Computed values

- Bi2CsK3Zn (P63/mmc): r2SCAN+rVV10 conduction-band effective mass 0.18 mₑ